crystal & case & functional & remark & result \\
\hline
H-covered 4H-SiC(0001) & neutral P atom on Si's site, 0.98 nm² surface cell & r²SCAN+rVV10 & this method missed its lab check & segregation energy from the fifth atomic layer to the top atomic layer (negative if favourable) -0.24 eV; segregation energy from the fifth to the third atomic layer (negative if favorable) -0.05 eV; segregation energy from the fifth atomic layer to the top atomic layer, with that site's H gone to the gas as ½ H2 (negative if favourable) -1.23 eV \\
monolayer BN on a polar monolayer of CuBiP2Se6 & √7×√7 on 1×1 cells, rotated by 19°, the polar layer strained to fit, as the polar layer's dipole switches from away from BN to toward it & HSE06 on r²SCAN+rVV10 geometries & not checked against measurements & change in the BN valence band edge measured from the polar layer's valence band edge -0.280 eV; ΔCBO (BN CBM − polar-layer CBM) -0.384 eV; relative electrostatic potential shift ΔV_avg (BN atomic-site average minus polar-layer atomic-site average) 0.294 V \\
bulk Ge (Fd-3m) containing As_Ge defects at a site fraction of 0.781% (3.4×10²⁰ cm⁻³) & neutral dopants on a regular lattice, r2SCAN cell of the dopant-free crystal, SOC off, L valley used for the CBM & LAK on r²SCAN geometries & the same calculation in HSE06 missed its lab check; the sampled k-points may miss some valleys & optical bandgap increase of the undoped host with as many excess electrons in a homogeneous neutralizing background 0.256 eV; conductivity effective mass of the undoped host with an equal electron concentration in jellium 0.158 m_0; unscreened ω_p of the jellium-compensated pristine host at equal electron concentration 1.73 eV \\
V_O + F near the interface of a-SiO2 on a-InGaZnO4 (model 2) & a-InGaZnO4 side of interface 2, d = 3.4 Å & r²SCAN & one site in one model; includes a wider rearrangement of the stack; a lower structure may be missing; not checked against measurements & energy required to remove the F atom to a free atom, with the Fermi level at the VBM of amorphous InGaZnO4 4.48 eV; binding energy E_b referenced to an isolated F atom, positive for a bound state, for the Fermi level at the middle of the amorphous InGaZnO4 band gap 5.23 eV \\
gaseous ZrCp(NMe2)3 & name: (cyclopentadienyl)tris(dimethylamido)zirconium & ωB97M-V//ωB97X-D3(BJ) & not checked against measurements; the ion is at best metastable & adiabatic electron affinity (EA_a) -0.18 eV; anion VDE 0.39 eV \\
one Co atom on suspended single-layer 1T-HfSe2 with a closest-spaced pair of V_Se, one per face & - & HSE06+rVV10 on r²SCAN+rVV10 geometries & the same calculation in r2SCAN+rVV10 missed its lab check; may not be converged; the empty opening is metastable & binding energy at the global-minimum site with respect to the free atom, positive if bound 3.61 eV; transition-state energy for penetration relative to the free atom -2.54 eV; relative energy of the deepest site (zero: adatom on pristine sheet) -0.97 eV; saddle-point energy for permeation through the sheet, relative to an adatom on the pristine sheet 0.10 eV \\
α-quartz SiO2 & Mg_Si-Sn_Si complex, spin state with total moment 2 μB for defect charge +2 and 1 μB for defect charge +1, metastable form of the defect at charge +1 & DD-r²SCAN & it has rearranged away from the named sites; the same atoms are lower as another defect; such barriers missed their lab check, and real ones can be far lower & activation barrier for capture of a hole at charge +1, Marcus model 0.03 eV \\
amorphous In-Zn mixed oxide with a molar In-to-Zn ratio of 1:3 & O atom (bonded to 3 Zn; to 4 Zn without the defect; 3.32 Å from the defect) at an O vacancy (charge 0; the missing O was bonded to 2 In and 2 Zn; nearest metals In at 1.7 Å, Zn at 2.3 Å, In at 2.5 Å, Zn at 2.6 Å and Zn at 3.1 Å) & r²SCAN & such values missed their lab check; a learned potential made the glass; it may ionize in a larger cell; includes a lasting rearrangement of the glass & oxygen-17 quadrupolar coupling C_Q 4.27 MHz; quadrupolar asymmetry parameter η_Q 0.35 \\
HfO2, tetragonal, S.G. P42/nmc, 12.5% of cation sites occupied by Te & zero external stress, random alloy modelled by one Hf28Te4O64 SQS & LDA & the same calculation in r2SCAN+rVV10 missed its lab check; the tetragonal cell is distorted, and is tetragonal only on average & mean static dielectric constant at fixed strain 43.7; lowest principal static dielectric constant at constant strain 23.5; middle principal static relative permittivity at fixed strain 36.9; highest principal static relative permittivity at constant strain 70.8 \\
bare Al(111) slab & C atom (in C2H6N; bonded to 3 H and N; one of 2 alike) of the adsorbed product of the step Hf(NMe2)4 → Hf(NMe2)3* + NMe2*, areal coverage of 0.91 per square nanometer & PBEsol ΔSCF on r²SCAN+rVV10 geometries & its lab check passed, but had no case like this; the product may have lower forms & C 1s core-level binding energy relative to E_F (calibrated against one experimental peak) 285.60 eV \\
the gas-phase dissociation TiF2(NH3) → TiF(NH3) + F & - & ωB97M-V//ωB97X-D3(BJ) & not checked against measurements; a ground state's spin is unsure & bond dissociation energy D_0 6.73 eV \\
W(110) (clean surface) & reaction Mo(NtBu)2(NMe2)2 → C12H29MoN4* + H* (by C-H scission; Mo(NtBu)2(NMe2)2 = bis(tert-butylimido)bis(dimethylamido)molybdenum), 1.48 nm² slab cell, gas phase at 10 Pa & transition-state theory on r²SCAN+rVV10 & this method missed its lab check on sticking probabilities; with estimated vibrations & activation energy for reaction out of the adsorbed state from the Arrhenius equation at 250 °C 0.28 eV; log10(A / s⁻¹) for the reaction from the adsorbed state at 250 °C 13.1; lg(k/s⁻¹) for the reaction starting from the adsorbed state, 250 °C 10.5; base-10 logarithm of the reverse rate coefficient in s⁻¹ at 250 °C -1.2; log10 of the reaction probability per surface collision at 250 °C 0.0 \\